Calculations on the Te–vacancy complex (Te_As–V_Ga) in ZB AsGa (charge -1, spin 1/2, about Cs symmetry, nucleus: Ga with 4 As at 2.45 to 2.48 Å, 2.45 Å from the atom with the most spin, mean of 2 alike) with PBEsol on HSE06 geometries (remark: sensitive to the k-mesh) yield a net spin on the atom (in its Voronoi cell) of 0.018 electrons. With ωB97M-V/SMD//B3LYP-D4, we obtain for the aqueous cleavage of the Si-O bond of Si(OH)F2-OH by F⁻ (3 further explicit waters, etchant at 1 mol/L, associative path) (remark: this method missed its lab check) a gas-phase electronic part of the Gibbs energy barrier at 25 °C of 79.7 kJ/mol, a continuum solvation part of the Gibbs energy barrier at 25 °C of 2.3 kJ/mol, a zero-point part of the Gibbs energy barrier at 25 °C of -5.0 kJ/mol, a thermal enthalpy part of the Gibbs energy barrier at 25 °C of -3.4 kJ/mol and an entropic (-TΔS) part of the Gibbs energy barrier at 25 °C of 7.7 kJ/mol. Calculations on a B-site vacancy (V_B) in BN [F-43m] (net spin 2 μB at charge +1 and 3 μB at charge 0, in a metastable form at charge +1) with DD-r²SCAN (remark: may be a broken-symmetry spin state) yield a mass-weighted displacement ΔQ between the charge states (+1/0) of 0.49 amu^½ Å and a largest displacement of an atom between the charge states (+1/0) of 0.06 Å. With HSE06, we obtain for the Mg–Y complex (Mg_Al–Y_Al) in α-Al2O3 (charge 0, spin 1/2, about C1 symmetry, nucleus: Mg with 6 O at 1.90 to 2.30 Å, part of the defect, 2.3 Å from the atom with the most spin) a quadrupole coupling eQVzz/h of ²⁵Mg of 8.77 MHz, a field-gradient asymmetry η of 0.77, a net spin on the atom (in its Voronoi cell) of -0.002 electrons, a net s spin on the atom (in its PAW sphere) of -0.001 electrons and a net p spin on the atom (in its PAW sphere) of -0.001 electrons. With PBEsol, we obtain for Mg at the coincidence interface of Mo(110) with bcc Ta(110) (one solute atom per 0.63 nm², matched at 9:8 surface cells, rotated by 19.5°, Ta strained by 1.1% and 1.1%) (remark: the same calculation in r2SCAN missed its lab check; an idealized interface, with no sites tried inside the Ta; an atom of the conductor has entered the other material) a Rice-Wang change in the work of separation per solute atom (negative if embrittling) (solute on the Mo fracture surface) of -2.60 eV. Calculations on the reactant complex of the gas-phase protolysis MoF5 + (CH3)2NNH2 → Mo(CH3N(CH3)NH)F4 + HF (doublet) with PW6B95-D3(BJ)//ωB97X-D3(BJ) (remark: not checked against measurements) yield an enthalpy at 298 K relative to the separated reactants of -144.4 kJ/mol. With rev-vdW-DF2//r²SCAN+rVV10, we obtain for the reaction Hf(CH3COO)2* + F* + CH3COOH(g) → Hf(CH3COO)3* + HF(g) at a top Hf atom (originally bonded to 6 F; already out on the surface, 6.3 Å from its lattice site) on fluorinated m-HfO2(-111) with 18.3 F/nm² (in a rebuilt form of the surface, 1.31 nm² cell) (remark: not checked against measurements; includes a rearrangement of the surface; the last uptake includes an O atom's return to its site; the surface has many rebuilt forms, and lower ones may exist; the surface is metastable, as it has a lower form) a reaction energy of the ligand's uptake of -0.26 eV. Calculations on the Zn–Li complex (Zn_Ga–Li_i) in monoclinic Ga2O3 (in its lowest form at each charge) with DD-r²SCAN (remark: not checked against measurements) yield a lowest principal value of the elastic dipole (positive if it expands the crystal) (charge 0) of 4.2 eV, a middle principal value of the elastic dipole (positive if it expands the crystal) (charge 0) of 8.7 eV and a highest principal value of the elastic dipole (positive if it expands the crystal) (charge 0) of 15.9 eV. With PBE0-D3(BJ) on r²SCAN+rVV10 geometries, we obtain for the reaction W-O + HBr → W-Br + H-O of one molecule with one W-O bond in non-crystalline WO3 (at one 1.91 Å bond picked as typical, with the attacked W bonded to 5 O, and the leaving O to 2 W at an angle of 108° to the bond) (remark: a learned potential made the glass; its cells are open ones, with large voids) a theoretical gap of the cell at Γ (before the molecule comes) of 4.42 eV and a theoretical gap of the cell at Γ (with the molecule beside it, before it reacts) of 3.92 eV. With RPBE on r²SCAN geometries, we obtain for a Nb atom occupying a Ti lattice site (Nb_Ti) in NTi2 [P42/mnm] (rich limits set by the pure elements or spontaneous vacancies, ignoring other compounds) (remark: not checked against measurements) a solution energy (Ti-rich, Nb from bulk Nb) of 0.62 eV and a solution energy (N-rich, Nb from bulk Nb) of -1.15 eV. With RPBE//rev-vdW-DF2, we obtain for H elimination from adsorbed SiH2I2 to adsorbed SiHI2 on Si-terminated PtSi(011) (lattice axes b < a < c) carrying 6.3 Cl/nm² (1.58 nm² cell) (remark: the surface itself rearranges; it binds differently on the clean surface) an energy of the transition state less that on the clean surface, both relative to the gas of 2.08 eV. Calculations on a free-standing (001) nanofilm (thickness 2.34 nm) of AsTa [I41md] (16 atomic layers, unlike faces with the top one Ta-terminated, 300 K, current along the more conductive in-plane <100> axis) with RPBE on rescaled r²SCAN geometries (remark: not checked against measurements; a lower magnetic state may have been missed; the relaxation wasn't fully converged) yield a ballistic conductance per width (Fermi level shifted by -0.2 eV) of 10.2 G₀/nm, a ballistic conductance per width (Fermi level shifted by -0.1 eV) of 9.24 G₀/nm, a ballistic conductance per width (Fermi level shifted by +0.1 eV) of 5.58 G₀/nm and a ballistic conductance per width (Fermi level shifted by +0.2 eV) of 5.20 G₀/nm. With DD-RSH-CAM, we obtain for the B interstitial (B_i) in cubic Dy2O3 a distance from the B atom to its nearest neighbour, O (charge -3) of 1.49 Å. With rev-vdW-DF2//r²SCAN+rVV10, we obtain for the reaction TiCl4 → TiCl3* + Cl* (dissociative adsorption) on clean r-TiO2(110) (1.15 nm² cell) (remark: not checked against measurements; sensitive to the slab's thickness) an adsorption energy before reaction (negative if bound) of -0.61 eV, a reaction energy (from the separated reactants to the product) of -1.56 eV and a reaction energy (from the separated reactants to the product, at the best site found) of -2.23 eV. With LAK on r²SCAN geometries, we obtain for an In atom (with a share of the trapped electrons; neighbours O at 2.15, 2.23, 2.24, 2.26 and 2.61 Å; nearest metal In at 3.12 Å; 4.34 Å from the defect) at interstitial H (charge -1; as a hydroxyl; nearest metals Ga at 2.5 Å, In at 2.6 Å, Zn at 2.6 Å, Zn at 3.0 Å and In at 3.1 Å) in amorphous oxide with a metal composition of In:Ga:Zn = 3:2:1 (remark: such values missed their lab check, which had only other elements; a learned potential made the glass; it may ionize in a larger cell; metals trap two of the electrons, and in HSE06 such forms are almost never as stable as charge +1; includes a lasting rearrangement of the glass) a quadrupole coupling C_Q of ¹¹⁵In of 237 MHz and a field-gradient asymmetry η of 0.70. With rev-vdW-DF2, we obtain for an ordered monolayer of the thiol C12H10S (R-SH → RS* + ½ H2, R = biphenyl-4-yl) on adsorbate-free Rh(111) surface (3.22 molecules per nm², 1 per cell) (remark: this kind of calculation missed its lab check; such tilts were far too large) a tilt of the tails from the surface normal of 47 degrees. Calculations on ordered Au-for-Mo substitution (1 per 16 Mo sites) in Mo [Im-3m] (neutral Mo15Au cell of symmetry Pm-3m, in tension along [100], other stresses relaxed) with PBEsol yield a true tensile stress (at 1% tensile strain) of 2.94 GPa, a true tensile stress (at 2.5% tensile strain) of 7.00 GPa, a true tensile stress (at 5% tensile strain) of 12.9 GPa, a true tensile stress (at 7.5% tensile strain) of 17.4 GPa, a true tensile stress (at 8.8% tensile strain) of 19.0 GPa and a true tensile stress (at 10% tensile strain) of 20.0 GPa. With r²SCAN+rVV10//rev-vdW-DF2, we obtain for the reaction Ru(cod)(CO)3* → Ru(CO)3* + cod* on Ru(0001) precovered with 7.5 NH per nm² (1.59 nm² cell, cod: 1,5-cyclooctadiene) (remark: the same calculation in rev-vdW-DF2 missed its lab check on clean surfaces' barriers; it may split as it lands; the layer has a lower arrangement that the search missed; only an estimate, as no saddle converged) an activation barrier from the adsorbed reactant of 2.48 eV. With DD-r²SCAN, we obtain for an Os atom occupying a Ga lattice site (Os_Ga) in wurtzite GaN [P63mc] (in its lowest form at each charge) (remark: not checked against measurements) a lowest principal value of the elastic dipole (positive if it expands the crystal) (charge +1, Fermi level at the valence band top) of 1.4 eV, a middle principal value of the elastic dipole (positive if it expands the crystal) (charge +1, Fermi level at the valence band top) of 6.8 eV and a highest principal value of the elastic dipole (positive if it expands the crystal) (charge +1, Fermi level at the valence band top) of 6.8 eV. Calculations on a Zr atom occupying a C lattice site (Zr_C) in 3C-CSi [F-43m] (charge +2, Zr relaxed off the site, like an interstitial beside a vacancy) with PBEsol (partly with r²SCAN force constants) + T-matrix (remark: not checked against measurements; the defect's scattering is probably a little low; a charged defect's resonance can depend on the cell's size; from a small supercell, whose images affect the defect strongly) yield a lowest resonant phonon-scattering frequency (sharp or broad, from the scattering phase shifts) of 4.6 THz. With r²SCAN+rVV10, we obtain for zinc blende AlN co-doped with 4.17% Be and 4.17% Ge on the cation sites (stress-free, one quasi-random Al44Be2Ge2N48 cell) (remark: not checked against measurements) an energy relative to the wurtzite phase of 52.2 meV per formula unit. Calculations on a Zn atom (with a share of the trapped electrons; neighbours O at 2.08, 2.11 and 2.17 Å; nearest metal Zn at 2.60 Å; 1.56 Å from the defect) at an O vacancy (charge 0; the missing O was bonded to 4 Zn; nearest metals Zn at 1.6 Å, Zn at 1.6 Å, Zn at 1.7 Å, Zn at 2.1 Å and Ga at 3.5 Å) in amorphous oxide with a metal composition of In:Ga:Zn = 5:1:6 with LAK ΔSCF on r²SCAN geometries (remark: not checked against measurements; a learned potential made the glass) yield a core-level Zn 2p binding-energy shift (relative to its element's mean in the defect-free film) of 0.56 eV. Calculations on a Be atom occupying a Mg lattice site (Be_Mg) in rutile F2Mg with HSE06 yield a zero phonon line (electron capture at charge +1) of 9.31 eV, a relaxation energy (electron capture at charge +1) of 1.80 eV, a mean phonon energy (electron capture at charge +1) of 57 meV, a lower bound on the Huang Rhys factor (electron capture at charge +1) of 31.5, a classical barrier to nonradiative capture (electron capture at charge +1) of 7.85 eV and an emission peak if radiative (electron capture at charge +1) of 7.52 eV. With G0W0@ωB97X-D3(BJ)//ωB97X-D3(BJ), we obtain for gaseous HfCl3(Me-amd) (name: trichloro(N,N'-dimethylacetamidinato)hafnium) (remark: not checked against measurements) a binding energy of occupied level 19 (counted from the highest, with levels of like energy grouped) of 23.8 eV, a binding energy of occupied level 20 (counted from the highest, with levels of like energy grouped) of 23.8 eV, a binding energy of occupied level 21 (counted from the highest, with levels of like energy grouped) of 24.1 eV, a binding energy of occupied level 22 (counted from the highest, with levels of like energy grouped) of 24.4 eV, a binding energy of occupied level 23 (counted from the highest, with levels of like energy grouped) of 27.4 eV and a binding energy of occupied level 24 (counted from the highest, with levels of like energy grouped) of 30.1 eV. With r²SCAN, we obtain for W-site Co at the commensurate tetragonal WSi2(110)/TiN(111) heterointerface, Ti-terminated on the TiN side (one solute atom per 0.71 nm², matched at 4:9 surface cells, rotated by 0.2°, TiN strained by 1.2% and 0.4%) (remark: not checked against measurements; an idealized interface, with no sites tried inside the TiN; the conductor would break within itself first) a free-surface segregation energy from a substitutional site in bulk WSi2 (negative if bound) (solute on the TiN fracture surface) of 0.17 eV. Calculations on Y–O bond cleavage in YCl2(H2O)-OY(OH)2(H2O) (a cluster model of Y2O3) by HCl in aqueous solution (3 further explicit waters, etchant at 1 mol/L, its parts already together, a path on which the metal first binds the new group) with r²SCAN-D4/SMD//B3LYP-D4 (remark: this method missed its lab check; includes the metal's uptake of water; the metal may hold too few waters; forms with a further bridge, which can be much lower, were left out) yield a Gibbs energy of the intermediate relative to the separated reactants (with the bond whole and a new group other than water on the metal, 25 °C) of -141.3 kJ/mol, a Gibbs energy of the second transition state relative to the separated reactants (Y-O breaks, 25 °C) of -93.9 kJ/mol and a Gibbs energy of the product complex relative to the separated reactants (25 °C) of -104.8 kJ/mol. Calculations on one Cu adatom on 0.25 ML O/Pt(111) with RPBE (remark: not checked against measurements; the added element's arrangement is assumed) yield a hopping diffusion barrier in the easiest direction of 0.260 eV. With transition-state theory on HSE06-D3(BJ)//r²SCAN+rVV10, we obtain for the reaction H(g) + H* → H2(g) (abstraction by a radical) at a surface N atom on H-terminated InN(000-1) (H on three top atoms in four, 1.30 nm² cell) (remark: r2SCAN+rVV10 missed its lab check on barriers; a lower path may exist) a log10 of the rate of crossing the barrier in s⁻¹ (from the gas at 1 Torr, per free site, 400 °C) of 3.3, a log10 of the rate of crossing the barrier in s⁻¹ (from the gas at 1 Torr, per free site, 550 °C) of 3.8 and a log10 of the rate of crossing the barrier in s⁻¹ (from the gas at 1 Torr, per free site, 700 °C) of 4.1. Calculations on the band of the rock of SiH3 bonded to Si (mixed with the motion of the slab's own bonds; 4 modes per cell) at the reacting site after the step Si2H6(g) → SiH3* + SiH3* (at two neighbouring top atoms (bare Si and bare Si)) on Si(111) slab with H atoms on the remaining surface sites (1.2 nm² cell) with PBEsol (remark: not checked against measurements; the product may have lower forms; rough, from few k-points) yield an infrared intensity (per cell, summed over both in-plane directions) of 18 km/mol. With DD-r²SCAN, we obtain for a P atom occupying a S lattice site (P_S) in sphalerite (SZn) (net spin 0 μB at charge +3 and 1 μB at charge +2) (remark: it has rearranged away from the named sites; one charge is never the lowest (negative U)) a transition level above valence band (+3/+2) of 0.19 eV and a transition level below conduction band (+3/+2) of 3.74 eV. Calculations on the band of the torsion of OH bonded to Mo (mixed with the bend of OH bonded to Mo; one mode per cell) at the reacting site after the step O-MoO2Cl* + H2O → O-MoO2(OH)* + HCl (earlier: MoO2Cl2 binds at O-H and loses Cl as HCl) on amorphous InGaZnO4 with 6.9 OH per nm² (1.2 nm² cell) with PBEsol (remark: not checked against measurements; one small patch, and a learned potential made the glass; the product may have lower forms) yield an infrared intensity (per cell, field normal to the surface) of 44 km/mol. Calculations on interstitial H in stibnite Sb2S3 [Pnma] with HSE06 yield a distance from the H atom to its nearest neighbour, S (charge +1) of 1.35 Å and a distance from the H atom to its nearest neighbour, Sb (charge -1) of 1.74 Å.